{"formula": "zinc-blende silicon carbide", "case": "complex formed by substitutional P on the Si site and a C vacancy defect, 3C polytype, charge 0, spin 1/2, about Cs symmetry, nucleus: Si with 4 C at 1.87 to 1.89 Å, 3.03 Å from the atom with the most spin", "xc": "hybrid DFT (HSE06)", "remark": "the isotropic part lacks core polarization", "²⁹Si isotropic hf coupling (A_xx + A_yy + A_zz)/3 [MHz]": -22.1, "anisotropic ²⁹Si hyperfine constant b (A∥ = a + 2b) [MHz]": -2.83}
{"formula": "zinc-blende SiGe", "sg": "F-43m", "case": "Sn on Ge's site next to a vacancy of Si, an ordered alloy, charge +1, spin 1/2, about Cs symmetry, nucleus: Si with 4 Ge at 2.40 Å, 6.09 Å from the atom with the most spin, mean of 2 alike", "xc": "PBEsol on HSE06 geometries", "remark": "sensitive to the k-mesh; the isotropic part lacks core polarization", "²⁹Si isotropic hf coupling (A_xx + A_yy + A_zz)/3 [MHz]": -6.63, "anisotropic ²⁹Si hyperfine constant b (A∥ = a + 2b) [MHz]": -1.61}
{"formula": "diamond cubic silicon", "case": "complex formed by a substitutional Sn atom and a substitutional Te atom, charge +1, spin 1/2, about C3v symmetry, nucleus: Si with 4 Si at 2.35 to 2.36 Å, 4.47 Å from the atom with the most spin, mean of 3 alike", "xc": "DD-PBE0 on HSE06 geometries", "remark": "probably depends on the cell's size; the isotropic part lacks core polarization", "²⁹Si isotropic hf coupling (A_xx + A_yy + A_zz)/3 [MHz]": -17.4, "anisotropic ²⁹Si hyperfine constant b (A∥ = a + 2b) [MHz]": 0.09}
{"formula": "β-silicon nitride", "sg": "P63/m", "case": "substitutional Re on the Si site, charge 0, spin 1/2, about Cs symmetry, nucleus: Si with 4 N at 1.72 to 1.74 Å, 3.31 Å from the atom with the most spin, mean of 2 alike", "xc": "DD-PBE0 on HSE06 geometries", "remark": "the isotropic part lacks core polarization", "²⁹Si isotropic hf coupling (A_xx + A_yy + A_zz)/3 [MHz]": -29.9, "anisotropic ²⁹Si hyperfine constant b (A∥ = a + 2b) [MHz]": -1.92}
{"formula": "zircon-type hafnium silicate", "case": "substitutional Co on the Hf site, charge +1, spin 3, about C1 symmetry, nucleus: Si with 4 O at 1.59 to 1.67 Å, 3.34 Å from the atom with the most spin", "xc": "r2SCAN on HSE06 geometries", "remark": "a lower, rearranged state exists; the ground state is unsure; the isotropic part lacks core polarization", "²⁹Si isotropic hf coupling (A_xx + A_yy + A_zz)/3 [MHz]": 4.88, "anisotropic ²⁹Si hyperfine constant b (A∥ = a + 2b) [MHz]": -0.25}
{"formula": "alpha-quartz SiO2", "sg": "P3221", "case": "S on O's site next to a vacancy of O, charge +1, spin 1/2, about C1 symmetry, nucleus: Si with 4 O at 1.58 to 1.81 Å, part of the defect, 4.5 Å from the atom with the most spin", "xc": "r2SCAN on HSE06 geometries", "remark": "this charge is never the stable one; the isotropic part lacks core polarization", "²⁹Si isotropic hf coupling (A_xx + A_yy + A_zz)/3 [MHz]": -0.03, "anisotropic ²⁹Si hyperfine constant b (A∥ = a + 2b) [MHz]": -0.22}